Simulation summary

Formula & Theory & Shortest interatomic distance across the interface [Å] & Interface dipole [eV] \\
\hline
Co₂MnSi(110)/Gd₂O₃(110) & r²SCAN+rVV10 & 1.86 & 1.79 \\
Cmcm CaAg(001) on P4/nmm BaHfN2(001) & r²SCAN+rVV10 & 2.38 & 2.11 \\
LuPd(100)/Cu₂ZnSnS₄(001) & r²SCAN+rVV10 & 2.62 & -0.86 \\
CuAl₂(101)/SrTa₂O₆(101) & r²SCAN+rVV10 & 1.78 & 2.53 \\